Ba2NiIrIn4 (space group Amm2); r2SCAN; C11 92.7 GPa; C12 55.4 GPa; C13 30.1 GPa; C22 99.9 GPa; C23 33.6 GPa; C33 49.1 GPa
ZnVO3 (space group Cmcm, #63); r2SCAN+U; C44 18.5 GPa; C55 11.7 GPa; C66 17.4 GPa
Ta2CSe2 (space group R-3m, #166); r2SCAN+rVV10; C11 271 GPa; C12 54.0 GPa; C13 19.8 GPa; C33 57.7 GPa; C44 10.4 GPa; C14 -4.1 GPa
SrPtIn (space group Pnma, #62); r2SCAN; C11 102 GPa; C12 52.3 GPa; C13 48.5 GPa; C22 98.0 GPa; C23 64.5 GPa; C33 106 GPa
AgSn4Te5 (space group I4/mmm, #139); r2SCAN+rVV10; C11 80.9 GPa; C12 51.0 GPa; C13 19.2 GPa; C33 104 GPa; C44 11.6 GPa; C66 50.7 GPa
Cu2Mg(PO4)2 (space group P1, #1); r2SCAN; C44 56.0 GPa; C55 45.7 GPa; C66 70.6 GPa; C14 -18.1 GPa; C15 29.7 GPa; C16 -9.2 GPa
Mg2NiWO6 (space group P2_1/c, #14); r2SCAN+U; C11 262 GPa; C12 122 GPa; C13 97.3 GPa; C22 350 GPa; C23 119 GPa; C33 244 GPa
ScPtZn2 (space group Pmmn, #59); r2SCAN; C44 78.2 GPa; C55 28.4 GPa; C66 56.7 GPa
C10H11NO3S (space group P-1, #2); r2SCAN+rVV10; C11 18.1 GPa; C12 7.1 GPa; C13 8.5 GPa; C22 33.5 GPa; C23 8.0 GPa; C33 31.3 GPa
CoNi3Ge4 (space group Pm); r2SCAN; C46 -2.4 GPa
Sr2HfMoO6 (space group P2_1/c, #14); r2SCAN+U; C46 1.5 GPa
Y3RhPt2GaSn2 (space group Amm2); r2SCAN; C44 53.8 GPa; C55 63.9 GPa; C66 62.0 GPa